Computed values

gas-phase reaction HfCl3(O2CH) → HfCl3 + O2CH / PBE0-D3(BJ) / shortest Hf-O distance to the leaving ligand in the reactant 2.151 Å / longest Hf-O distance to the leaving ligand in the reactant 2.223 Å / total Wiberg-Mayer bond order to the leaving ligand 0.87 / Bader charge on the leaving ligand in the reactant -0.69 e / electronic dissociation energy to unrelaxed fragments 581 kJ/mol